Relaxed structures from a DFT study of dicobalt hexacarbonyl tert-butylacetylene adsorbed on bare β-Si3N4(0001)

They can include metastable forms and reference structures, such as a clean host or a free molecule. Learned potentials proposed many of the starting structures, and made any amorphous part.

A slab (C12Co2H28N60O6Si45), relaxed in r2SCAN+rVV10 with the first 60 atoms held:
153
Lattice="13.1581 0 0 -6.5791 11.3953 0 0 0 31" pbc="T T F"
H 10.907 0.976 5
H 6.859 1.361 5
H 1.971 1.461 5
H 4.328 4.775 5
H 0.28 5.159 5
H 8.55 5.26 5
H -2.251 8.573 5
H 6.859 8.957 5
H 1.971 9.058 5
H 4.546 1.866 5.36
H -0.657 2.727 5.36
H 9.268 3.005 5.359
H -2.033 5.664 5.36
H 5.922 6.525 5.36
H 2.689 6.803 5.359
H 4.546 9.463 5.36
H -0.657 10.323 5.36
H -3.89 10.602 5.359
N 8.772 0 6.197
Si 10.487 0.212 6.197
Si 7.731 1.379 6.197
Si 1.52 2.207 6.197
N -0.203 2.392 6.197
N 4.609 2.426 6.197
N 8.752 2.779 6.197
N 2.193 3.798 6.197
Si 3.908 4.011 6.197
Si 1.152 5.177 6.197
Si 8.099 6.006 6.197
N -1.97 6.225 6.197
N 6.376 6.191 6.197
N 2.173 6.577 6.197
N -4.386 7.597 6.197
Si -2.672 7.809 6.197
Si 7.731 8.975 6.197
Si 1.52 9.804 6.197
N -0.203 9.989 6.197
N 4.609 10.023 6.197
N -4.406 10.375 6.197
N 4.386 0 7.649
N 10.985 1.02 7.649
N 1.97 1.372 7.649
N 6.782 1.406 7.649
Si 5.059 1.591 7.649
Si -1.152 2.42 7.649
Si 9.251 3.586 7.649
N -2.193 3.799 7.649
N 4.406 4.818 7.649
N 0.203 5.205 7.649
N 8.549 5.171 7.649
Si -1.52 5.389 7.649
Si 5.427 6.218 7.649
Si 2.672 7.384 7.649
N 4.386 7.597 7.649
N -2.173 8.617 7.649
N 1.97 8.969 7.649
N 6.782 9.003 7.649
Si 5.059 9.188 7.649
Si -1.152 10.017 7.649
Si -3.908 11.183 7.649
N 8.778 0.001 9.123
Si 10.496 0.171 9.07
Si 7.747 1.396 9.07
Si 1.502 2.221 9.052
N -0.225 2.37 9.115
N 4.639 2.426 9.111
N 8.761 2.798 9.097
N 2.177 3.809 9.132
Si 3.919 4 9.076
Si 1.144 5.213 9.114
Si 8.076 5.995 9.101
N -1.937 6.215 9.112
N 6.353 6.171 9.11
N 2.171 6.605 9.139
N -4.375 7.593 9.114
Si -2.659 7.801 9.094
Si 7.75 8.98 9.062
Si 1.49 9.802 9.096
N -0.225 9.967 9.093
N 4.634 10 9.111
N -4.416 10.402 9.1
N 6.808 1.332 10.528
N 1.995 1.41 10.507
N 4.323 4.872 10.534
N 8.605 5.203 10.528
N 6.793 8.935 10.502
N 2.028 9.024 10.533
N 4.378 -0.001 10.568
N 10.946 0.996 10.55
Si 5.084 1.566 10.623
Si -1.196 2.378 10.567
Si 9.205 3.583 10.626
N 0.194 5.189 10.589
Si -1.552 5.356 10.576
Si 2.714 7.457 10.581
N -2.186 8.617 10.559
Si 5.086 9.18 10.638
Si -1.117 10.041 10.63
Si -3.901 11.178 10.613
N 10.968 3.765 10.661
Si 5.495 6.199 10.677
N 4.41 7.577 10.667
Si 7.967 1.361 11.777
Si 1.522 2.376 11.765
Si 3.937 3.802 11.768
Si 7.885 9.096 11.774
Si 3.877 11.34 11.814
N -2.248 6.196 11.938
Si -2.784 7.834 11.928
N -0.133 2.366 11.985
N 4.598 2.368 12.026
N 8.784 2.721 11.996
N 6.419 6.036 12.045
Si 8.052 6.024 11.971
Si 1.42 9.781 11.992
N -0.175 10.044 11.974
N -4.443 10.452 12.02
Si 1.089 5.19 12.068
N 1.97 6.71 12.069
N 4.737 10.012 12.05
N 2.26 3.844 12.171
N 8.689 7.677 12.186
N 2.232 11.341 12.267
H -0.505 2.944 12.74
C -2.716 5.514 13.105
C 1.543 7.453 13.13
O 9.152 5.364 13.175
O 1.96 8.702 13.171
O -2.078 8.428 13.408
C 0.17 5.106 13.594
C -1.064 7.855 13.813
Co 0.182 6.905 14.367
Co -1.517 5.079 14.51
H 1.666 2.581 14.583
O 10.765 2.338 14.713
C 11.13 3.425 14.653
H 3.07 4.675 14.72
C 0.381 4.984 14.926
H 0.238 2.372 15.622
C 1.25 2.773 15.576
C 2.722 4.785 15.75
C 1.28 4.277 15.899
C 0.82 7.56 15.889
C -2.305 5.722 15.954
H 2.807 5.836 16.027
H 1.865 2.229 16.296
H 3.386 4.205 16.394
O 1.221 8.078 16.826
O -2.799 6.167 16.883
C 0.797 4.48 17.336
H -0.212 4.083 17.461
H 0.785 5.535 17.606
H 1.46 3.96 18.03

A slab (C12Co2H28N60O6Si45), relaxed in r2SCAN+rVV10 with the first 60 atoms held:
153
Lattice="13.1581 0 0 -6.5791 11.3953 0 0 0 31" pbc="T T F"
H 10.907 0.976 5
H 6.859 1.361 5
H 1.971 1.461 5
H 4.328 4.775 5
H 0.28 5.159 5
H 8.55 5.26 5
H -2.251 8.573 5
H 6.859 8.957 5
H 1.971 9.058 5
H 4.546 1.866 5.36
H -0.657 2.727 5.36
H 9.268 3.005 5.359
H -2.033 5.664 5.36
H 5.922 6.525 5.36
H 2.689 6.803 5.359
H 4.546 9.463 5.36
H -0.657 10.323 5.36
H -3.89 10.602 5.359
N 8.772 0 6.197
Si 10.487 0.212 6.197
Si 7.731 1.379 6.197
Si 1.52 2.207 6.197
N -0.203 2.392 6.197
N 4.609 2.426 6.197
N 8.752 2.779 6.197
N 2.193 3.798 6.197
Si 3.908 4.011 6.197
Si 1.152 5.177 6.197
Si 8.099 6.006 6.197
N -1.97 6.225 6.197
N 6.376 6.191 6.197
N 2.173 6.577 6.197
N -4.386 7.597 6.197
Si -2.672 7.809 6.197
Si 7.731 8.975 6.197
Si 1.52 9.804 6.197
N -0.203 9.989 6.197
N 4.609 10.023 6.197
N -4.406 10.375 6.197
N 4.386 0 7.649
N 10.985 1.02 7.649
N 1.97 1.372 7.649
N 6.782 1.406 7.649
Si 5.059 1.591 7.649
Si -1.152 2.42 7.649
Si 9.251 3.586 7.649
N -2.193 3.799 7.649
N 4.406 4.818 7.649
N 0.203 5.205 7.649
N 8.549 5.171 7.649
Si -1.52 5.389 7.649
Si 5.427 6.218 7.649
Si 2.672 7.384 7.649
N 4.386 7.597 7.649
N -2.173 8.617 7.649
N 1.97 8.969 7.649
N 6.782 9.003 7.649
Si 5.059 9.188 7.649
Si -1.152 10.017 7.649
Si -3.908 11.183 7.649
Si 10.506 0.214 9.1
Si 7.755 1.401 9.065
Si 1.487 2.217 9.088
N -0.225 2.374 9.088
N 4.656 2.417 9.114
N 8.753 2.803 9.103
N 2.2 3.803 9.117
Si 3.921 3.985 9.077
Si 1.161 5.199 9.076
Si 8.066 5.997 9.07
N -1.919 6.234 9.112
N 6.338 6.162 9.118
N 2.16 6.619 9.111
N 8.766 7.583 9.116
Si -2.658 7.791 9.102
Si 7.745 8.975 9.092
Si 1.504 9.8 9.077
N -0.221 9.948 9.113
N 4.633 10.015 9.123
N -4.403 10.387 9.101
N 2.199 11.393 9.134
N 10.941 1.069 10.547
N 6.823 1.342 10.534
N 2.01 1.415 10.526
N 0.232 5.12 10.53
N 8.573 5.181 10.524
N 6.796 8.946 10.548
Si 5.085 9.118 10.548
Si -3.848 11.258 10.496
N 4.415 0.008 10.598
Si 5.101 1.601 10.636
Si -1.129 2.486 10.612
Si 9.283 3.593 10.612
N -2.191 3.837 10.56
N 4.329 4.806 10.56
Si 5.406 6.176 10.646
N 4.371 7.578 10.64
N -2.287 8.663 10.575
N 2.065 9.035 10.563
Si -1.162 9.99 10.627
Si -1.497 5.418 10.651
Si 2.643 7.364 10.652
Si 7.928 1.458 11.8
Si 3.859 3.74 11.81
Si 1.372 5.151 11.788
Si 7.942 6.132 11.758
Si 1.344 9.975 11.771
Si -2.658 7.66 11.928
N -4.528 10.424 11.899
Si 10.451 0.302 11.969
Si 1.369 2.147 11.978
N -0.211 2.463 11.968
N 8.865 2.741 12.023
N 6.36 6.193 12.028
N -1.886 6.254 12.037
N 2.167 6.535 12.027
Si 7.68 8.908 12.034
N -0.231 10 12.025
N 4.712 10.126 11.95
N 4.707 2.4 12.052
N 8.774 7.552 12.155
N 8.762 0.005 12.267
N 2.207 3.713 12.286
C -5.098 11.042 12.926
C 5.408 10.575 13.016
O 1.699 0.92 13.142
O 11.428 0.353 13.38
O -2.461 8.757 13.472
Co 6.879 9.823 13.903
C 5.865 8.403 14.191
C -3.256 9.061 14.309
O 5.147 7.541 14.394
H 1.332 0.523 15.375
C -5.543 10.884 15.406
Co -4.465 9.196 15.516
C 8.25 7.479 15.686
O 8 6.368 15.754
H 4.092 9.617 15.81
C 6.861 9.989 15.977
H 4.54 11.296 16.141
C 4.481 10.295 16.569
H 5.472 7.693 16.842
C -3.583 9.554 17.017
C 5.853 9.832 17.083
H 3.775 10.312 17.401
C 5.768 8.402 17.614
H 12.903 0.408 17.886
H 6.727 8.084 18.028
O -2.962 9.763 17.952
C 6.308 10.765 18.218
H 5.025 8.358 18.412
H -5.853 10.496 18.571
H 5.617 10.679 19.059

A slab (C12Co2H28N60O6Si45), relaxed in r2SCAN+rVV10 with the first 60 atoms held:
153
Lattice="13.1581 0 0 -6.5791 11.3953 0 0 0 31" pbc="T T F"
H 10.907 0.976 5
H 6.859 1.361 5
H 1.971 1.461 5
H 4.328 4.775 5
H 0.28 5.159 5
H 8.55 5.26 5
H -2.251 8.573 5
H 6.859 8.957 5
H 1.971 9.058 5
H 4.546 1.866 5.36
H -0.657 2.727 5.36
H 9.268 3.005 5.359
H -2.033 5.664 5.36
H 5.922 6.525 5.36
H 2.689 6.803 5.359
H 4.546 9.463 5.36
H -0.657 10.323 5.36
H -3.89 10.602 5.359
N 8.772 0 6.197
Si 10.487 0.212 6.197
Si 7.731 1.379 6.197
Si 1.52 2.207 6.197
N -0.203 2.392 6.197
N 4.609 2.426 6.197
N 8.752 2.779 6.197
N 2.193 3.798 6.197
Si 3.908 4.011 6.197
Si 1.152 5.177 6.197
Si 8.099 6.006 6.197
N -1.97 6.225 6.197
N 6.376 6.191 6.197
N 2.173 6.577 6.197
N -4.386 7.597 6.197
Si -2.672 7.809 6.197
Si 7.731 8.975 6.197
Si 1.52 9.804 6.197
N -0.203 9.989 6.197
N 4.609 10.023 6.197
N -4.406 10.375 6.197
N 4.386 0 7.649
N 10.985 1.02 7.649
N 1.97 1.372 7.649
N 6.782 1.406 7.649
Si 5.059 1.591 7.649
Si -1.152 2.42 7.649
Si 9.251 3.586 7.649
N -2.193 3.799 7.649
N 4.406 4.818 7.649
N 0.203 5.205 7.649
N 8.549 5.171 7.649
Si -1.52 5.389 7.649
Si 5.427 6.218 7.649
Si 2.672 7.384 7.649
N 4.386 7.597 7.649
N -2.173 8.617 7.649
N 1.97 8.969 7.649
N 6.782 9.003 7.649
Si 5.059 9.188 7.649
Si -1.152 10.017 7.649
Si -3.908 11.183 7.649
Si 10.489 0.202 9.073
Si 7.727 1.396 9.113
Si 1.476 2.204 9.115
N -0.239 2.416 9.118
N 4.625 2.409 9.122
N 8.725 2.816 9.122
Si 3.933 3.976 9.082
Si 1.143 5.208 9.099
Si 8.107 5.994 9.084
N -2 6.205 9.104
N 6.385 6.162 9.092
N 2.185 6.591 9.082
N 8.766 7.6 9.127
Si -2.675 7.794 9.078
Si 7.747 8.994 9.061
Si 1.52 9.784 9.114
N -0.201 9.961 9.09
N 4.638 10.016 9.106
N -4.425 10.403 9.09
N 2.187 11.38 9.125
N 2.198 3.819 9.197
N 10.923 1.048 10.515
N 6.749 1.308 10.548
N 4.465 4.801 10.525
N 0.141 5.271 10.524
Si 2.748 7.381 10.539
N -2.22 8.654 10.479
N 6.831 8.98 10.538
Si -1.194 10.016 10.491
N -2.211 11.373 10.523
N 1.964 1.407 10.555
Si 5.047 1.555 10.6
N 8.661 5.239 10.572
Si -1.585 5.35 10.566
Si 5.495 6.238 10.603
N 4.438 7.609 10.561
N 1.926 8.909 10.589
Si 5.096 9.211 10.628
Si -3.935 11.221 10.564
Si -1.145 2.403 10.682
Si 9.181 3.522 10.71
N 10.921 3.787 10.7
Si 3.263 4.722 11.672
N 2.443 6.228 11.79
Si 7.962 6.186 11.788
Si 7.941 9.028 11.799
Si 3.89 11.39 11.758
Si 7.763 1.322 11.987
Si 1.391 2.236 12.012
N 4.282 2.175 12.049
N 8.57 2.747 12.045
Si 0.988 5.312 11.999
N 6.378 6.243 12.022
N -1.835 6.464 11.973
N -0.224 10.026 12.002
N 4.687 10.015 12.027
N -4.252 10.323 11.989
N -0.234 2.283 12.058
Si -2.648 8.069 12.054
Si 1.576 9.729 12.089
N 2.25 11.344 12.103
N 1.943 3.883 12.273
N -4.368 7.618 12.261
C 3.666 1.393 12.87
C -0.918 6.873 12.855
C -0.705 10.972 12.937
O 6.611 0.662 13.146
O 2.39 1.561 13.219
O 0.057 6.012 13.166
Co -1.103 8.76 13.488
Co -2.446 10.982 13.65
C 1.757 8.887 13.669
H 2.765 8.787 14.068
C 0.669 8.677 14.439
C -3.99 10.628 14.557
C -2.221 8.429 14.735
C 4.736 0.499 14.961
O -4.95 10.433 15.132
O -2.984 8.046 15.514
H 0.805 6.162 15.723
H 2.864 7.554 15.824
O 5.117 1.083 15.863
H -0.806 6.846 15.928
C 0.821 8.327 15.92
C 0.235 6.942 16.23
H 2.769 9.276 16.226
C 2.29 8.306 16.368
H 0.514 10.392 16.534
H -0.966 9.426 16.569
C 0.108 9.402 16.755
H 0.286 6.758 17.306
H 2.339 8.058 17.43
H 0.257 9.204 17.819

The free adsorbate (C12Co2H10O6), relaxed in r2SCAN+rVV10:
30
C12Co2H10O6
C 0.981 -1.528 2.408
C 1.706 -1.181 1.102
C 3.109 -0.64 1.412
C 1.813 -2.431 0.219
C 0.949 -0.126 0.377
C 0.883 1.039 -0.144
Co -2.132 1.937 -1.562
C -1.5 2.586 -3.085
O -1.122 3.019 -4.07
C -1.995 3.52 -0.771
O -1.92 4.547 -0.279
C -3.851 1.569 -1.89
O -4.955 1.412 -2.128
Co -0.77 0.176 -0.381
C -1.564 -1.364 -0.037
O -2.038 -2.376 0.207
C -2.146 1.211 0.253
O -2.666 1.397 1.28
C -1.327 0.254 -2.138
O -1.158 -0.371 -3.107
H 1.554 -2.282 2.952
H -0.013 -1.929 2.212
H 0.878 -0.648 3.044
H 3.051 0.253 2.036
H 3.69 -1.396 1.944
H 3.638 -0.383 0.493
H 0.827 -2.839 -0.006
H 2.314 -2.204 -0.723
H 2.389 -3.197 0.741
H 1.374 1.972 -0.359
